DFT results

transition-state theory on ωB97M-V//r2SCAN+rVV10 (no better than guessing on published processes) run on a-Si3N4 (4.3 NH2/nm², 4.3 NH/nm²) vs. a-SiO2 (4.1 OH/nm²), initial uptake of tricarbonyl(trimethylenemethane)ruthenium after the inhibitor (dimethylamino)trimethylsilane (100 Pa; a layer with a one-molecule gap in each cell wherever it stays), partial pressure of the precursor: 10 Pa (remark: r2SCAN+rVV10 missed its lab check on sticking probabilities; first steps on ideal surfaces, not a film's selectivity; one patch of a glass that a learned potential made; the limits are for a further step that takes 1 s or no time; the reference surface relaxed to a lower form; the slab has a lower form; this approach missed its lab check on selectivity; uptake on SiO2 is rough) finished: log₁₀ of uptake rate on Si3N4 over SiO2 (lower limit, 150 °C) = 4.3, log₁₀ of uptake rate on Si3N4 over SiO2 (lower limit, 250 °C) = 3.0, upper limit of lg(R_Si3N4/R_SiO2) at T = 150 °C = 5.6, upper limit of lg(R_Si3N4/R_SiO2) at T = 250 °C = 5.7